[GGA-PBEsol] Y₂GeO₅ (space group Cmc2₁), -1% equibiaxial strain in (001): ε(0) = 13.9
[GGA-PBEsol] scheelite-type VScO₄ (space group I4₁/a), +1% equibiaxial strain in (110): ε(0) = 23.5
[GGA-PBEsol] Hf₂GeN₄ (space group I4̄2d), uniaxial strain ∥ [001]: +1.2%: ε(0) = 30.5
[GGA-PBEsol] Tl₆AsPO₈ (space group P3): ε(0) = 13.7